DFT results

compound	method	Ta-Si distance (new bond in the first product) [Å]	Ta-Si Mayer bond order (new bond in the first product)	Hirshfeld charge on the Ta in the first product [e]	Si-H distance (new bond in the second product) [Å]	Si-H Mayer bond order (new bond in the second product)	Hirshfeld charge on the Si in the second product [e]
gas-phase silylation TaH3Cp2 + Si2H6 → TaH2(SiH3)Cp2 + SiH4	ωB97X-D3(BJ)	2.58	0.92	0.25	1.48	0.96	0.29